First-principles data

Formula, System, Functional, Remark, Result
gaseous AgCp, name: (cyclopentadienyl)silver, binary-encounter-Bethe (BEB) theory on G0W0 levels//ωB97X-D3(BJ), not checked against measurements, total ionization cross section at an incident electron energy of 8 eV 0.272 Å²; total ionization cross section at an incident electron energy of 10 eV 1.34 Å²; total ionization cross section at an incident electron energy of 12 eV 2.31 Å²; total ionization cross section at an incident electron energy of 15 eV 4.76 Å²; total ionization cross section at an incident electron energy of 20 eV 8.75 Å²; total ionization cross section at an incident electron energy of 30 eV 14.2 Å²
gaseous GaMe(iBu), name: isobutyl(methyl)gallium, binary-encounter-Bethe (BEB) theory on G0W0 levels//ωB97X-D3(BJ), not checked against measurements, total ionization cross section at an incident electron energy of 8 eV 0.201 Å²; total ionization cross section at an incident electron energy of 10 eV 0.640 Å²; total ionization cross section at an incident electron energy of 12 eV 1.27 Å²; total ionization cross section at an incident electron energy of 15 eV 3.31 Å²; total ionization cross section at an incident electron energy of 20 eV 7.66 Å²; total ionization cross section at an incident electron energy of 30 eV 13.6 Å²
gaseous Sn(CF3), name: (trifluoromethyl)tin, binary-encounter-Bethe (BEB) theory on G0W0 levels//ωB97X-D3(BJ), not checked against measurements, total ionization cross section at an incident electron energy of 8 eV 0.0601 Å²; total ionization cross section at an incident electron energy of 10 eV 0.499 Å²; total ionization cross section at an incident electron energy of 12 eV 1.07 Å²; total ionization cross section at an incident electron energy of 15 eV 1.82 Å²; total ionization cross section at an incident electron energy of 20 eV 3.43 Å²; total ionization cross section at an incident electron energy of 30 eV 6.06 Å²
gaseous Mo(CO)5(thf), name: pentacarbonyl(tetrahydrofuran)molybdenum, binary-encounter-Bethe (BEB) theory on G0W0 levels//ωB97X-D3(BJ), not checked against measurements, total ionization cross section at an incident electron energy of 8 eV 0.309 Å²; total ionization cross section at an incident electron energy of 10 eV 1.53 Å²; total ionization cross section at an incident electron energy of 12 eV 2.69 Å²; total ionization cross section at an incident electron energy of 15 eV 4.90 Å²; total ionization cross section at an incident electron energy of 20 eV 11.5 Å²; total ionization cross section at an incident electron energy of 30 eV 22.0 Å²
gaseous MoCl(PMe3), name: chloro(trimethylphosphine)molybdenum, binary-encounter-Bethe (BEB) theory on G0W0 levels//ωB97X-D3(BJ), not checked against measurements, total ionization cross section at an incident electron energy of 8 eV 0.218 Å²; total ionization cross section at an incident electron energy of 10 eV 1.30 Å²; total ionization cross section at an incident electron energy of 12 eV 3.19 Å²; total ionization cross section at an incident electron energy of 15 eV 6.33 Å²; total ionization cross section at an incident electron energy of 20 eV 11.8 Å²; total ionization cross section at an incident electron energy of 30 eV 18.8 Å²
gaseous CoCp(C2H4)2, name: (cyclopentadienyl)bis(ethylene)cobalt, binary-encounter-Bethe (BEB) theory on Hartree-Fock orbitals with an ωB97M-V threshold, not checked against measurements, total ionization cross section at an incident electron energy of 8 eV 0.135 Å²
gaseous ZrCp(NH2)2, name: diamido(cyclopentadienyl)zirconium, binary-encounter-Bethe (BEB) theory on G0W0 levels//ωB97X-D3(BJ), not checked against measurements, total ionization cross section at an incident electron energy of 8 eV 0.658 Å²; total ionization cross section at an incident electron energy of 10 eV 1.68 Å²; total ionization cross section at an incident electron energy of 12 eV 3.32 Å²; total ionization cross section at an incident electron energy of 15 eV 6.24 Å²; total ionization cross section at an incident electron energy of 20 eV 11.3 Å²; total ionization cross section at an incident electron energy of 30 eV 18.0 Å²
gaseous Sn(hmds), name: (bis(trimethylsilyl)amido)tin, binary-encounter-Bethe (BEB) theory on G0W0 levels//ωB97X-D3(BJ), not checked against measurements, total ionization cross section at an incident electron energy of 8 eV 0.639 Å²; total ionization cross section at an incident electron energy of 10 eV 1.47 Å²; total ionization cross section at an incident electron energy of 12 eV 3.05 Å²; total ionization cross section at an incident electron energy of 15 eV 6.94 Å²; total ionization cross section at an incident electron energy of 20 eV 15.1 Å²; total ionization cross section at an incident electron energy of 30 eV 25.6 Å²
gaseous ZrCl, name: zirconium monochloride, binary-encounter-Bethe (BEB) theory on Hartree-Fock orbitals with an ωB97M-V threshold, not checked against measurements; a ground state's spin is unsure, total ionization cross section at an incident electron energy of 8 eV 0.807 Å²; total ionization cross section at an incident electron energy of 10 eV 2.00 Å²; total ionization cross section at an incident electron energy of 12 eV 2.96 Å²; total ionization cross section at an incident electron energy of 15 eV 4.79 Å²; total ionization cross section at an incident electron energy of 20 eV 7.04 Å²; total ionization cross section at an incident electron energy of 30 eV 9.22 Å²
gaseous Co(allyl)(CO)3, name: (allyl)tricarbonylcobalt, binary-encounter-Bethe (BEB) theory on Hartree-Fock orbitals with an ωB97M-V threshold, not checked against measurements; its ionization threshold is unsure, total ionization cross section at an incident electron energy of 8 eV 0.0431 Å²; total ionization cross section at an incident electron energy of 10 eV 0.384 Å²; total ionization cross section at an incident electron energy of 12 eV 0.877 Å²; total ionization cross section at an incident electron energy of 15 eV 1.81 Å²
gaseous GeCp2, name: bis(cyclopentadienyl)germanium, binary-encounter-Bethe (BEB) theory on G0W0 levels//ωB97X-D3(BJ), not checked against measurements, total ionization cross section at an incident electron energy of 8 eV 0.00516 Å²; total ionization cross section at an incident electron energy of 10 eV 1.22 Å²; total ionization cross section at an incident electron energy of 12 eV 3.18 Å²; total ionization cross section at an incident electron energy of 15 eV 6.69 Å²; total ionization cross section at an incident electron energy of 20 eV 12.9 Å²; total ionization cross section at an incident electron energy of 30 eV 21.7 Å²
gaseous Ru(allyl)2(CO), name: bis(allyl)(carbonyl)ruthenium, binary-encounter-Bethe (BEB) theory on G0W0 levels//ωB97X-D3(BJ), not checked against measurements, total ionization cross section at an incident electron energy of 8 eV 0.0472 Å²; total ionization cross section at an incident electron energy of 10 eV 0.902 Å²; total ionization cross section at an incident electron energy of 12 eV 2.37 Å²; total ionization cross section at an incident electron energy of 15 eV 5.13 Å²; total ionization cross section at an incident electron energy of 20 eV 10.7 Å²; total ionization cross section at an incident electron energy of 30 eV 18.6 Å²
gaseous Ru(allyl)(CO), name: (allyl)(carbonyl)ruthenium, binary-encounter-Bethe (BEB) theory on G0W0 levels//ωB97X-D3(BJ), not checked against measurements, total ionization cross section at an incident electron energy of 8 eV 0.0385 Å²; total ionization cross section at an incident electron energy of 10 eV 1.04 Å²; total ionization cross section at an incident electron energy of 12 eV 2.34 Å²; total ionization cross section at an incident electron energy of 15 eV 4.43 Å²; total ionization cross section at an incident electron energy of 20 eV 8.33 Å²; total ionization cross section at an incident electron energy of 30 eV 13.7 Å²
gaseous Ta(NtBu)(OH)2, name: (tert-butylimido)dihydroxotantalum, binary-encounter-Bethe (BEB) theory on G0W0 levels//ωB97X-D3(BJ), not checked against measurements, total ionization cross section at an incident electron energy of 8 eV 0.0804 Å²; total ionization cross section at an incident electron energy of 10 eV 0.643 Å²; total ionization cross section at an incident electron energy of 12 eV 1.49 Å²; total ionization cross section at an incident electron energy of 15 eV 4.15 Å²; total ionization cross section at an incident electron energy of 20 eV 9.38 Å²; total ionization cross section at an incident electron energy of 30 eV 16.6 Å²
gaseous Sn(NMe2)3, name: tris(dimethylamido)tin, binary-encounter-Bethe (BEB) theory on G0W0 levels//ωB97X-D3(BJ), not checked against measurements, total ionization cross section at an incident electron energy of 8 eV 0.195 Å²; total ionization cross section at an incident electron energy of 10 eV 1.35 Å²; total ionization cross section at an incident electron energy of 12 eV 2.83 Å²; total ionization cross section at an incident electron energy of 15 eV 5.91 Å²; total ionization cross section at an incident electron energy of 20 eV 12.8 Å²; total ionization cross section at an incident electron energy of 30 eV 22.5 Å²
gaseous WCl3(NH2), name: amidotrichlorotungsten, binary-encounter-Bethe (BEB) theory on G0W0 levels//ωB97X-D3(BJ), not checked against measurements, total ionization cross section at an incident electron energy of 8 eV 0.0235 Å²; total ionization cross section at an incident electron energy of 10 eV 0.368 Å²; total ionization cross section at an incident electron energy of 12 eV 0.867 Å²; total ionization cross section at an incident electron energy of 15 eV 3.36 Å²; total ionization cross section at an incident electron energy of 20 eV 7.90 Å²; total ionization cross section at an incident electron energy of 30 eV 13.7 Å²
gaseous Sc(NMe2)2(OH), name: bis(dimethylamido)(hydroxo)scandium, binary-encounter-Bethe (BEB) theory on Hartree-Fock orbitals with an ωB97M-V threshold, not checked against measurements, total ionization cross section at an incident electron energy of 8 eV 0.0562 Å²; total ionization cross section at an incident electron energy of 10 eV 0.651 Å²; total ionization cross section at an incident electron energy of 12 eV 1.39 Å²; total ionization cross section at an incident electron energy of 15 eV 3.22 Å²; total ionization cross section at an incident electron energy of 20 eV 7.56 Å²; total ionization cross section at an incident electron energy of 30 eV 14.1 Å²
gaseous Rh(PH3), name: (phosphine)rhodium, binary-encounter-Bethe (BEB) theory on G0W0 levels//ωB97X-D3(BJ), not checked against measurements, total ionization cross section at an incident electron energy of 8 eV 0.297 Å²; total ionization cross section at an incident electron energy of 10 eV 1.58 Å²; total ionization cross section at an incident electron energy of 12 eV 2.87 Å²; total ionization cross section at an incident electron energy of 15 eV 4.92 Å²; total ionization cross section at an incident electron energy of 20 eV 7.90 Å²; total ionization cross section at an incident electron energy of 30 eV 11.4 Å²
gaseous MoI, name: molybdenum monoiodide, binary-encounter-Bethe (BEB) theory on G0W0 levels//ωB97X-D3(BJ), not checked against measurements, total ionization cross section at an incident electron energy of 8 eV 0.00601 Å²; total ionization cross section at an incident electron energy of 10 eV 1.02 Å²; total ionization cross section at an incident electron energy of 12 eV 3.02 Å²; total ionization cross section at an incident electron energy of 15 eV 5.61 Å²; total ionization cross section at an incident electron energy of 20 eV 8.56 Å²; total ionization cross section at an incident electron energy of 30 eV 11.7 Å²
gaseous Rh(Me-amd)(cod), "name: (1,5-cyclooctadiene)(N,N'-dimethylacetamidinato)rhodium", binary-encounter-Bethe (BEB) theory on G0W0 levels//ωB97X-D3(BJ), not checked against measurements, total ionization cross section at an incident electron energy of 8 eV 0.407 Å²; total ionization cross section at an incident electron energy of 10 eV 2.21 Å²; total ionization cross section at an incident electron energy of 12 eV 4.71 Å²; total ionization cross section at an incident electron energy of 15 eV 9.91 Å²; total ionization cross section at an incident electron energy of 20 eV 19.9 Å²; total ionization cross section at an incident electron energy of 30 eV 33.9 Å²
gaseous V(NMe2)4, name: tetrakis(dimethylamido)vanadium, binary-encounter-Bethe (BEB) theory on Hartree-Fock orbitals with an ωB97M-V threshold, not checked against measurements, total ionization cross section at an incident electron energy of 8 eV 0.0881 Å²; total ionization cross section at an incident electron energy of 10 eV 0.681 Å²; total ionization cross section at an incident electron energy of 12 eV 1.87 Å²